subsurface interstitial H under the ferromagnetic Ni(111) surface, 2.1 H atoms/nm², most stable site 2.15 to 4.3 Å deep by rev-vdW-DF2 -> lowest of three vibrational eigenfrequencies with only the H atom free to move 800 1/cm, second lowest of the three H normal-mode frequencies in a rigid host 809 1/cm, highest of the three H normal-mode frequencies in a rigid host 820 1/cm
single H atom inserted into amorphous Ti₃₅Al₁₅N₅₀, in one cell, at the highest saddle of the easiest endless path, with nearby atoms Ti 1.69, Al 1.88, N 2.06 Å away by r2SCAN meta-GGA (remark: a learned potential made the glass; no mode is imaginary here, as the unstable one also moves the host) -> vibration frequency of the softest of the three hydrogen modes in a static host 458 1/cm, middle of the three H normal-mode frequencies in a rigid host 1268 1/cm, highest of the three normal-mode frequencies of hydrogen in a rigid host 1755 1/cm
saddle point for H migration into the Nb(110) surface, θ_H = 1.6 atoms/nm², between the lowest energy minima in the depth ranges 0–2.15 Å and 2.15–4.3 Å by rev-vdW-DF2 -> lower of the two H vibrational frequencies perpendicular to the path (host atoms fixed) 1241 1/cm, higher frequency of the two H modes orthogonal to the reaction coordinate in a rigid host 1941 1/cm
transition state for diffusion of H into the Si-terminated C54-TiSi2(111) surface, axes a < b < c, the most weakly bound atom of an adsorbed layer of 10.3 H atoms/nm² (7 per cell), with the others left on the surface, between its most stable site on the surface and that up to 2.15 Å deep by rev-vdW-DF2 (remark: the clean surface is partly reconstructed; the layer reconstructs the surface, and other reconstructions may be lower) -> lower of the two H vibrational frequencies perpendicular to the path (host atoms fixed) 1083 1/cm, higher frequency of the two H modes orthogonal to the reaction coordinate in a rigid host 1625 1/cm
interstitial hydrogen just below the Ni/Si-terminated (111) surface of NiSi, axes b < a < c, 1.3 H atoms/nm², most stable site up to 2.15 Å deep by rev-vdW-DF2 -> lowest of three vibrational eigenfrequencies with only the H atom free to move 704 1/cm, second lowest of the three H normal-mode frequencies in a rigid host 827 1/cm, highest of the three H normal-mode frequencies in a rigid host 1466 1/cm
saddle point for H migration into the Pt(111) surface, the most weakly bound atom of an adsorbed layer of 14.8 H atoms/nm² (7 per cell), with the others left on the surface, between its most stable site up to 2.15 Å deep and that 2.15 to 4.3 Å deep by rev-vdW-DF2 -> lower of the two H vibrational frequencies perpendicular to the path (host atoms fixed) 1356 1/cm, higher frequency of the two H modes orthogonal to the reaction coordinate in a rigid host 1361 1/cm
hydrogen interstitial in the subsurface region of Al₃Ti(110) (Al-terminated), areal hydrogen concentration 1.4 nm⁻², lowest-energy configuration with the atom in the first 2.15 Å below the surface by rev-vdW-DF2 -> lowest of three vibrational eigenfrequencies with only the H atom free to move 499 1/cm, second lowest of the three H normal-mode frequencies in a rigid host 791 1/cm, highest of the three H normal-mode frequencies in a rigid host 1230 1/cm
the transition state for diffusion of H into the stepped Ir(211) surface, 1.4 H atoms/nm², between its most stable site up to 2.15 Å deep and that 2.15 to 4.3 Å deep by rev-vdW-DF2 -> lower of the two H vibrational frequencies perpendicular to the path (host atoms fixed) 1532 1/cm, higher frequency of the two H modes orthogonal to the reaction coordinate in a rigid host 1602 1/cm
hydrogen interstitial in the subsurface region of ScSi(010) (Sc-terminated), axes c < a < b, 1.7 H atoms/nm², most stable site up to 2.15 Å deep by rev-vdW-DF2 -> lowest of three vibrational eigenfrequencies with only the H atom free to move 572 1/cm, second lowest of the three H normal-mode frequencies in a rigid host 1218 1/cm, highest of the three H normal-mode frequencies in a rigid host 1261 1/cm
H/W(110), adsorbate density 15.8 H nm⁻² (9/cell), lowest-energy position of the weakest-bound atom, remaining adsorbates on the surface by rev-vdW-DF2 -> lowest of three vibrational eigenfrequencies with only the H atom free to move 816 1/cm, second lowest of the three H normal-mode frequencies in a rigid host 907 1/cm, highest of the three H normal-mode frequencies in a rigid host 1403 1/cm
interstitial hydrogen just below the rhodium (111) surface, 6 H adatoms per cell (10.6 nm⁻²), the most weakly bound one moved to its preferred site between 2.15 and 4.3 Å deep while the rest remain adsorbed by rev-vdW-DF2 -> lowest of three vibrational eigenfrequencies with only the H atom free to move 594 1/cm, second lowest of the three H normal-mode frequencies in a rigid host 624 1/cm, highest of the three H normal-mode frequencies in a rigid host 633 1/cm
hydrogen interstitial in the subsurface region of NiSi₂(111) (Si-terminated), H coverage of 2.0 atoms/nm², most favorable site 2.58 to 5.16 Å beneath the surface by rev-vdW-DF2 -> lowest of three vibrational eigenfrequencies with only the H atom free to move 856 1/cm, second lowest of the three H normal-mode frequencies in a rigid host 859 1/cm, highest of the three H normal-mode frequencies in a rigid host 925 1/cm
atomic H on the Al-terminated γ-TiAl(110) surface, indices of the four-atom cell, 1.5 H atoms/nm², most stable site by rev-vdW-DF2 -> lowest of three vibrational eigenfrequencies with only the H atom free to move 638 1/cm, second lowest of the three H normal-mode frequencies in a rigid host 997 1/cm, highest of the three H normal-mode frequencies in a rigid host 1227 1/cm
single H atom inserted into amorphous Ti₄₂Si₈N₅₀, one supercell, highest-energy transition state of the easiest percolating path, with Ti atoms at 1.84, 2.00 and 2.14 Å by r2SCAN meta-GGA (remark: a learned potential made the glass; no mode is imaginary here, as the unstable one also moves the host) -> vibration frequency of the softest of the three hydrogen modes in a static host 473 1/cm, middle of the three H normal-mode frequencies in a rigid host 1058 1/cm, highest of the three normal-mode frequencies of hydrogen in a rigid host 1479 1/cm
H adatom on the Al-terminated Al₃Ta(110) surface, H at its most stable site, 1.4 atoms/nm² by rev-vdW-DF2 -> lowest of three vibrational eigenfrequencies with only the H atom free to move 486 1/cm, second lowest of the three H normal-mode frequencies in a rigid host 859 1/cm, highest of the three H normal-mode frequencies in a rigid host 1105 1/cm
interstitial H in the subsurface of Si-terminated tetragonal MoSi₂(112), areal hydrogen concentration 1.2 nm⁻², lowest-energy configuration with the atom in the first 2.15 Å below the surface by rev-vdW-DF2 -> lowest of three vibrational eigenfrequencies with only the H atom free to move 493 1/cm, second lowest of the three H normal-mode frequencies in a rigid host 1051 1/cm, highest of the three H normal-mode frequencies in a rigid host 1507 1/cm
single H atom inserted into amorphous Ti₃₇Al₂₇C₃₆, single cell, lowest-energy site, Ti neighbors at 1.92, 1.94, 1.98 and 2.42 Å by r2SCAN meta-GGA (remark: a learned potential made the glass) -> vibration frequency of the softest of the three hydrogen modes in a static host 843 1/cm, middle of the three H normal-mode frequencies in a rigid host 1036 1/cm, highest of the three normal-mode frequencies of hydrogen in a rigid host 1269 1/cm
single H atom inserted into amorphous WN, one structural model, energetically preferred site, distances to N: 1.03, 2.38, 2.49 Å by r2SCAN meta-GGA (remark: a learned potential made the glass) -> vibration frequency of the softest of the three hydrogen modes in a static host 759 1/cm, middle of the three H normal-mode frequencies in a rigid host 925 1/cm, highest of the three normal-mode frequencies of hydrogen in a rigid host 3289 1/cm
saddle point for H migration into the Cu(111) surface, θ_H = 2.0 atoms/nm², between the lowest energy minima in the depth ranges 0–2.15 Å and 2.15–4.3 Å by rev-vdW-DF2 -> lower of the two H vibrational frequencies perpendicular to the path (host atoms fixed) 1384 1/cm, higher frequency of the two H modes orthogonal to the reaction coordinate in a rigid host 1448 1/cm
TS for inward diffusion of H at Si-terminated CoSi₂(111), θ_H = 2.0 atoms/nm², between the lowest energy minima in the depth ranges 0–2.58 Å and 2.58–5.16 Å by rev-vdW-DF2 -> lower of the two H vibrational frequencies perpendicular to the path (host atoms fixed) 306 1/cm, higher frequency of the two H modes orthogonal to the reaction coordinate in a rigid host 1753 1/cm
single H atom inserted into amorphous Cu₅₀Zr₅₀, single cell, lowest-energy site, Zr neighbors at 2.02, 2.05, 2.07 and 2.08 Å by r2SCAN meta-GGA (remark: a learned potential made the glass) -> vibration frequency of the softest of the three hydrogen modes in a static host 1056 1/cm, middle of the three H normal-mode frequencies in a rigid host 1233 1/cm, highest of the three normal-mode frequencies of hydrogen in a rigid host 1265 1/cm
interstitial hydrogen just below the Al/Ni-terminated (110) surface of NiAl, H coverage of 1.4 atoms/nm², most favorable site 2.15 to 4.3 Å beneath the surface by rev-vdW-DF2 -> lowest of three vibrational eigenfrequencies with only the H atom free to move 597 1/cm, second lowest of the three H normal-mode frequencies in a rigid host 615 1/cm, highest of the three H normal-mode frequencies in a rigid host 1695 1/cm
the transition state for diffusion of H into the Si-terminated tetragonal WSi2(112) surface, 1.2 H atoms/nm², between its most stable site on the surface and that up to 2.15 Å deep by rev-vdW-DF2 -> lower of the two H vibrational frequencies perpendicular to the path (host atoms fixed) 374 1/cm, higher frequency of the two H modes orthogonal to the reaction coordinate in a rigid host 1990 1/cm
saddle point for H migration into the Ru(0001) surface, the most weakly bound atom of an adsorbed layer of 15.7 H atoms/nm² (9 per cell), with the others left on the surface, between its most stable site up to 2.15 Å deep and that 2.15 to 4.3 Å deep by rev-vdW-DF2 -> lower of the two H vibrational frequencies perpendicular to the path (host atoms fixed) 1754 1/cm, higher frequency of the two H modes orthogonal to the reaction coordinate in a rigid host 1758 1/cm